Computed values

1. BaMo2O4 [I41/amd]: SCAN+rVV10 (remark: doubtful: it includes the strain energy of another functional's geometry) formation energy -2.1 eV per atom
2. U2Ni2In [P4/mbm], (001) biaxial strain, ε = +1.6%: PBEsol length of lattice vector a 7.568 Å, c-axis lattice parameter 3.192 Å, ρ_calc 12.87 g cm⁻³, average nearest-neighbor distance 2.755 Å, shortest U–neighbor distance in the first coordination shell 2.699 Å, maximum first-shell bond length around uranium 2.773 Å; vs experimental value: unstrained U2Ni2In (Mo2FeB2 type, P4/mbm): a = 7.39, c = 3.576 Å (powder, X-ray diffraction)
3. InGaAs2 [P4/mmm]: r2SCAN calculated Eg 0.0 eV; vs experimental value: Ga0.5In0.5As (alloy, F-43m): band gap = 0.72 eV (polycrystal, 300 K, direct, n = 5e16 to 2.5e18 cm-3, photoconductivity)
4. Co6CuAu [P2/m]: r2SCAN magnetic moment 1.4 μB/atom
5. In2Se5 [Cc], under uniaxial strain of -3% in the [100] direction, other dimensions fixed: r²SCANh calculated Eg^dir 2.159 eV
6. InGa2Sc3N6 [Amm2], (001) biaxial strain, ε = +1%: PBEsol directionally averaged hole effective mass (harmonic mean) 0.146 m_e, strain energy 1.561 meV per atom, mean in-plane normal stress in the tension-positive convention 2.066 GPa
7. WCo12 [Im-3]: r2SCAN calculated Eg 0.0 eV
8. SnGe3S2TeSe [Cm]: MS-PBEl (remark: doubtful: the gap is so narrow that the bands may be crossed or inverted) calculated Eg 0.1 eV
9. SnWO5 [C2], +2% uniaxial strain along [010]: GW (G0W0@HSE06) calculated Eg^dir 4.589 eV
10. TaCuAl [Imma]: PBEsol Voigt–Reuss–Hill shear modulus 115.3 GPa, Young's modulus (Voigt–Reuss–Hill average) 286.0 GPa, Poisson's ratio (Voigt–Reuss–Hill average) 0.241, longitudinal sound speed in the polycrystalline material 5.638 km s⁻¹, polycrystalline shear wave velocity 3.295 km s⁻¹, Debye temperature from elastic constants 449.7 K
11. In2HfBr2I4 [C2/m], +3% biaxial strain in the (100) plane: r2SCAN strain energy 4.063 meV per atom, mean in-plane normal stress in the tension-positive convention 0.503 GPa
12. Ba2RuCdN [P4/mmm], in the unit cell of Ba2RuZnN: PBEsol mean density of states in a window of roughly ±0.2 eV centred on EF 0.496 states/eV per atom, Voigt–Reuss–Hill shear modulus 30.70 GPa, Young's modulus (Voigt–Reuss–Hill average) 80.44 GPa, C11 118.4 GPa, C12 14.18 GPa, C13 36.32 GPa